{"formula": "Ra2PbTeO6", "sg": "Fm-3m", "case": "Al substituting for Pb, 1 in 4", "xc": "DFT (r2SCAN)", "remark": "doubtful", "substitution energy E_sub [eV]": -0.68}
{"formula": "IrMn2N", "sg": "P-6m2, #187", "case": "(11-20) surface, slab thickness = 9.2 Å", "xc": "hybrid DFT (HSE06)", "magnetic moment [μB per atom]": 1.82}